Computed values

Within LDA, a parallel-stacked AlS bilayer (GaSe structure) along the AbbA BccB → AbbA CaaC sliding path (stacking listed bottom to top, anions in uppercase) (remark: not checked against measurements) is found to have a C11 component of the monolayer's 2D stiffness tensor of 89.9 N/m and a C12 component of the monolayer's 2D stiffness tensor of 22.6 N/m.